Simulation summary

[GGA-PBEsol] cubic Sr₂FeCuO₆ (Fm3̄m, cubic), +2.4% [111] uniaxial strain: magnetic moment per atom = 0.4 μB/atom
[PBE+U] monoclinic CuNiTi₂F₁₁ (C2/m, monoclinic): magnetic moment per atom = 0.1 μB/atom
[DFT-LDA] hexagonal DyY (P6̄m2, hexagonal), +2.4% [0001] uniaxial strain: magnetic moment per atom = 2.3 μB/atom
[rSCAN] tetragonal RuWO₅ (I4mm, tetragonal): magnetic moment per atom = 0.2 μB/atom